Computed values

## antipolar orthorhombic (Pbca) ZrO2 doped with 3.12 cat.% Zn, charge-compensated by oxygen vacancies on 1.56% of the O sites, polar-phase (001) in-plane lattice, ε_∥ = -2%, this phase in its lowest-energy epitaxial orientation, single quasirandom Zr31ZnO63 supercell
r2SCAN+rVV10 results
remark: not checked against measurements
energy relative to the polar Pca21 film: -39.5 meV per formula unit

## GaP, Mg-N pair (Mg_Ga–N_P), defect charge -1, point group C3v
PBEsol at r2SCAN's lattice results
mean distance from N to 3 Ga neighbours (for the defect's N, 64-site cell, one k-point): 2.008 Å
bond length Mg-N (at the defect, 64-site cell, one k-point): 2.112 Å

## the gas-phase protolysis GeH4 + CH3C(O)OH → GeH3OC(CH3)(O) + H2
transition-state theory with Eckart tunneling on r2SCAN-D4//ωB97X-D3(BJ) results
remark: the same calculation in ωB97M-V missed its lab check on rates
log10 of the rate constant in cm³ molecule⁻¹ s⁻¹ (100 °C, high-pressure limit): -31.0
log10 of the rate constant in cm³ molecule⁻¹ s⁻¹ (200 °C, high-pressure limit): -27.3
log10 of the rate constant in cm³ molecule⁻¹ s⁻¹ (300 °C, high-pressure limit): -24.7
log10 of the rate constant in cm³ molecule⁻¹ s⁻¹ (400 °C, high-pressure limit): -22.9

## SiMe4 adsorbed on bare GaAs(110), molecularly adsorbed at 0.74 per nm²
r2SCAN+rVV10 results
shortest nonbonded distance from adsorbate H to surface Ga: 2.73 Å
largest change in Si-C bond length on adsorption: 0.010 Å

## monoclinic HfO2, In-Nb pair (In_Hf–Nb_Hf), total spin moment of 1 μB in the +1 charge state and 0 μB in the 0 charge state
HSE06 results
mass-weighted displacement ΔQ between the charge states (+1/0): 3.22 amu^½ Å
largest displacement of an atom between the charge states (+1/0): 0.17 Å

## aqueous binding of C4H5NO4²⁻ to [Cu(H2O)6]²⁺ yielding [Cu(C4H5NO4)(H2O)2] + 4 H2O, ligand, in any protonation state: L-aspartate
ωB97M-V/SMD//B3LYP-D4 with 12 explicit outer waters results
remark: this method missed its lab check; the method's mean absolute error on like measurements is 2.5 log units
log10 of the binding constant at 25 °C: 14.4
standard Gibbs energy of reaction at 25 °C: -82.2 kJ/mol

## isolated Mo adatom on monolayer WS2 under 1.5% biaxial tensile strain
transition-state theory on HSE06//r2SCAN+rVV10 with r2SCAN+rVV10's prefactor results
remark: the same calculation in r2SCAN+rVV10 missed its lab check on barriers; the adatom is metastable, as it's lower once it enters or rearranges the surface; functionals disagree on its spin; only a scale, as the barrier is under 3 kT
rate per path of hopping in the easiest direction (25 °C): 4.6e+11 s⁻¹
rate per path of hopping in the easiest direction (100 °C): 6.1e+11 s⁻¹
rate per path of hopping in the easiest direction (250 °C): 8.5e+11 s⁻¹
rate per path of hopping in the easiest direction (400 °C): 1e+12 s⁻¹

## the reaction SiH3N(C(CH3)(NCH(CH3)2))(CH(CH3)2)* → iPr-amd* + SiH3* on Cu(111), iPr-amd: N,N'-diisopropylacetamidinate
harmonic transition-state theory on r2SCAN+rVV10//rev-vdW-DF2 results
remark: the same calculation in rev-vdW-DF2 missed its lab check on barriers
log10 of the backward rate constant in s⁻¹ (300 °C, per site at unit coverages): 5.9
log10 of the reaction probability per collision from the gas (300 °C): 0.0

## surface reaction Ir(PF3)* ⟶ Ir* + PF3* over Si-terminated IrSi (011) (b < a < c) bearing 16.5 Si per nm² of precoverage, A = 1.57 nm²
harmonic transition-state theory on RPBE//rev-vdW-DF2 results
remark: the surface itself rearranges; only an estimate, as no saddle converged
log10 of the backward rate constant in s⁻¹ (300 °C, per site at unit coverages): 11.9

## amorphous In-Ga oxide (In:Ga = 1:5), O atom (bonded to 1 In and 2 Ga; 3.22 Å from the defect) at interstitial H (charge -1; as H on metal; nearest metals Ga at 1.6 Å, Ga at 2.3 Å, Ga at 2.4 Å, Ga at 2.8 Å and Ga at 3.0 Å)
r2SCAN results
remark: such values missed their lab check; a learned potential made the glass; usually not the lowest form at this charge
quadrupole coupling C_Q of ¹⁷O: 5.67 MHz
field-gradient asymmetry η: 0.89

## anion-doped polar o-Hf0.5Zr0.5O2 with 3.12% of the anion sites occupied by N and 1.56% of the O sites vacant as charge compensation, polar-phase (111) in-plane lattice, ε_∥ = +2%, this phase in its lowest-energy epitaxial orientation, single quasirandom Hf16Zr16O61N2 supercell
LDA results
remark: not checked against measurements
shortest edge of the pseudocubic cell: 5.041 Å
middle edge of the pseudocubic cell: 5.060 Å
longest edge of the pseudocubic cell: 5.246 Å

## RhAl [Pm-3m], in shear on (110) along [1-11], other stresses relaxed
r2SCAN results
true shear stress (at 21% shear strain): 12.9 GPa
true shear stress (at 24.5% shear strain): 13.8 GPa
true shear stress (at 28% shear strain): 14.3 GPa
true shear stress (at 31.5% shear strain): 13.9 GPa